{"compound": "HfO2", "space_group": "Pca21", "system": "N on O's site, charge 0, spin 1/2, on the O site with 3 Hf at a mean 2.10 Å, about C1 symmetry, nucleus: Hf with 6 O at 2.04 to 2.23 Å and 1 N at 2.18 Å, 2.18 Å from the atom with the most spin", "method": "PBEsol on HSE06 geometries", "remark": "the electron may be partly the host's own; the isotropic part lacks core polarization", "¹⁷⁷Hf isotropic hyperfine parameter a_iso [MHz]": -14.6, "¹⁷⁷Hf anisotropic hyperfine parameter b (A∥ = a + 2b) [MHz]": -0.55}